Simulation summary

Formula, System, Functional, Remark, net growth per cycle (GPC) of Rh at 300 °C [atoms/nm²], net growth per cycle (GPC) of Rh at 400 °C [atoms/nm²]
Rh deposition on an Rh(111) substrate by thermal ALD with sequential exposures to Rh(CH2CHCH2)3 and then HCHO, "doses: 10 Pa for 2 s then 100 Pa for 10 s, with 5 s purges", a mean-field microkinetic model on optB88-vdW//rev-vdW-DF2 (worse than guessing on published processes), "this model missed its lab check; the model has no sink for the precursor's carbon, so any that stays limits growth; self-limited growth, with solid C favoured", 0.53, 1.3